Simulation summary

Compound	Symmetry	System	Functional	(4+/3+) defect level above the top of the valence band [eV]	(4+/3+) defect level below the bottom of the conduction band [eV]	(+/0) defect level above the top of the valence band [eV]	(+/0) defect level below the bottom of the conduction band [eV]	(0/−) defect level above the top of the valence band [eV]	(0/−) defect level below the bottom of the conduction band [eV]
wurtzite ZnO	P6₃mc	substitutional carbon on the oxygen site	r2SCAN with HSE06 band edges	0.43	2.09	1.35	1.18	2.21	0.32